| Crystal | Symmetry | Method | Result |
|---|---|---|---|
| intermetallic KMg2Bi2 | I4/mmm, no. 139 | G0W0 from r2SCAN | τe at 2 eV (G₀W₀) 10.4 fs; G0W0 electron inelastic mean free path at 2 eV 6.2 nm; G0W0 electron inelastic mean free path at 5 eV 1.8 nm; hot-hole lifetime at 2 eV (G0W0) 1.8 fs; inelastic mean free path (IMFP) of 2 eV holes from G₀W₀ 0.8 nm |
| Cd2AsP | P212121, no. 19 | r2SCAN+rVV10 | average volume per atom 22.4 A^3/atom |